First-principles data

## amorphous HfO2 film surface with an areal OH density of 6.7/nm², reaction O-H* + ZrCp(NMe2)3 → O-Zr(C5H5)(NMe2)2* + HNMe2 (ZrCp(NMe2)3 = (cyclopentadienyl)tris(dimethylamido)zirconium) at a full inhibitor layer of butanethiol (bound by BuSH + OH* → C4H9S* + H2O; 3.3 per nm²), 1.19 nm² cell, gas at 10 Pa
transition-state theory on HSE06-D3(BJ)//r2SCAN+rVV10 results
remark: not checked against measurements; a surface atom is drawn up, over an unknown barrier; from a constrained structure, not a true saddle; one patch of a glass that a learned potential made; with estimated vibrations
log10 of the net rate per site in s⁻¹ at 150 °C, ignoring competing reactions: -16.6
log10 of the net rate per site in s⁻¹ at 250 °C, ignoring competing reactions: -14.4
log10 of the net rate per site in s⁻¹ at 350 °C, ignoring competing reactions: -13.0